First-principles data

compound; space group; system; method; remark; result
Be9O6N2; P6_3/mmc, hexagonal; -; r²SCAN; -; "shear modulus 171 GPa; Young's modulus 409 GPa"
Ga6TeSe4S4; Pmmn; (001) surface; r2SCAN+rVV10; -; surface energy 0.13 J/m2
K2Cu2Se3O9; C2/m, monoclinic; temperature: 300; r2SCAN+U; without scattering by spins; "lattice thermal conductivity in its best direction at 300 K by the Boltzmann equation in r2SCAN+U 2.62 W/(m K); mean lattice thermal conductivity with one isotope of each element at 300 K by the Boltzmann equation in r2SCAN+U 1.44 W/(m K); lattice thermal conductivity along a at 300 K by the Boltzmann equation in r2SCAN+U 0.99 W/(m K); lattice thermal conductivity along b at 300 K by the Boltzmann equation in r2SCAN+U 2.62 W/(m K); lattice thermal conductivity along c at 300 K by the Boltzmann equation in r2SCAN+U 0.70 W/(m K)"
TaMnCo2; Fm-3m; -; r²SCAN; -; "shear modulus 102 GPa; Young's modulus 262 GPa"
OsO2Br2; I4/mmm, tetragonal; -; r2SCAN+rVV10; -; "shear modulus 41 GPa; Young's modulus 103 GPa"
SnIn3Zn2; P-4m2, tetragonal; -; r²SCAN; -; volume 23.7 Å³/atom
MoHgAsPSe2; P3m1, trigonal; gap: HSE06, wavelength: 954, thickness: 500; an independent-particle absorption spectrum (r2SCAN+rVV10, shifted to HSE06's gap); -; "calculated height of the onset of absorption above the band gap 0.05 eV; refractive index at 954 nm 4.55; birefringence at 954 nm 1.115"
Cu3In8GaSe14; P1; -; r²SCAN; -; "density 5.29 g/cm³; energy above competing phases 22 meV/atom; cohesive energy 3.27 eV/atom"